{"compound": "unsupported 6-cation-layer HfO2 (101) slab cleaved from the tetragonal P42/nmc phase", "system": "indexed on a 3.6 × 3.6 × 5.2 Å cell, bare, doped with 1 N for O and 1 F for O per 45 Å² cell, dopants in the outermost cation layer", "method": "one-shot HSE06 on r2SCAN+rVV10 orbitals and geometries", "remark": "not checked against measurements; the doped film is only metastable", "solution energy (taking up HF and NH3 and giving off H2O) [eV per N]": 0.924}
{"compound": "Pca2_1 Hf0.5Zr0.5O2 (100) slab in vacuum (6 cation layers)", "system": "polar axis c, Hf and Zr in alternate planes, 1×2 cell, bare, doped with 2 N for O and 1 O vacancy per 51 Å² cell, dopants in the middle layers", "method": "one-shot HSE06 on r2SCAN+rVV10 orbitals and geometries", "remark": "not checked against measurements; the doped film is only metastable", "solution energy with NH3 consumed and H2O released [eV per N]": 3.021}
{"compound": "Pca2_1 ZrO2 (001) slab in vacuum (6 cation layers)", "system": "polar axis c, 1×2 cell, with 2 × (OH⁻ added on the positive face and H⁺ added on the negative face), doped with 2 N for O and 1 O vacancy per 53 Å² cell, dopants in the middle layers", "method": "r2SCAN+rVV10", "remark": "not checked against measurements; the doped film is only metastable", "solution energy with NH3 consumed and H2O released [eV per N]": 3.174}